Simulation summary

DFT (r2SCAN) gives RuSi [Pm-3m] ((110)[001] shear at a constant hydrostatic pressure of 4 GPa, other stress components relaxed, stress and strain relative to the hydrostatic state) (remark: past the first instability in r2SCAN) a smallest ruthenium–silicon separation at maximum stress between atoms that were neighbours at zero strain of 2.38 Å, a d_max(Ru–Si) at peak stress over pairs that are neighbors at zero strain of 3.01 Å, a d_min(Ru–Ru) at peak stress (neighbor pairs of the unstrained lattice) of 2.95 Å, a maximum Ru-Ru distance at maximum stress among pairs that are neighbors at zero strain of 3.01 Å, a d_min(Si–Si) at peak stress (neighbor pairs of the unstrained lattice) of 2.95 Å and a maximum Si-Si distance at maximum stress among pairs that are neighbors at zero strain of 3.01 Å.